- beta-BaZn2P2: r2SCAN+rVV10 enthalpy of formation -0.82 eV atom⁻¹
- Li2ZnSiO4 [Pc]: r2SCAN+rVV10 enthalpy of formation -2.53 eV atom⁻¹
- LiHg2In2 [Immm, no. 71]: r2SCAN meta-GGA enthalpy of formation -0.15 eV atom⁻¹
- LiLa4Y [P6_3/mmc, no. 194]: r2SCAN meta-GGA enthalpy of formation 0.04 eV atom⁻¹
- MnNi3N [Pm-3m, no. 221]: r2SCAN meta-GGA enthalpy of formation -0.14 eV atom⁻¹
- V6RhGa [Pm-3, no. 200]: r2SCAN meta-GGA enthalpy of formation -0.31 eV atom⁻¹
- NaAuBi [F-43m, no. 216]: r2SCAN+rVV10 enthalpy of formation -0.27 eV atom⁻¹
- LiPdZnGe [F-43m, no. 216]: r2SCAN meta-GGA enthalpy of formation -0.35 eV atom⁻¹
- Sr2SnSiO6 [Fm-3m]: r2SCAN meta-GGA enthalpy of formation -2.74 eV atom⁻¹
- LaRuPO [P4/nmm, no. 129]: r2SCAN meta-GGA enthalpy of formation -2.25 eV atom⁻¹
- ScCuBe4 [P6/mmm, no. 191]: r2SCAN meta-GGA enthalpy of formation -0.22 eV atom⁻¹
- Sr2ScPd7P3 [I-4m2, no. 119]: r2SCAN meta-GGA enthalpy of formation -0.95 eV atom⁻¹
- InGaS3 [R3m, no. 160]: r2SCAN+rVV10 enthalpy of formation -0.66 eV atom⁻¹
- Ca5Ge3 [I4/mcm, no. 140]: r2SCAN meta-GGA enthalpy of formation -0.73 eV atom⁻¹
- Pb3Sb2Te6 [C2/m, no. 12]: r2SCAN+rVV10 enthalpy of formation -0.30 eV atom⁻¹
- YbSiF6 [R-3, no. 148]: r2SCAN meta-GGA enthalpy of formation -3.67 eV atom⁻¹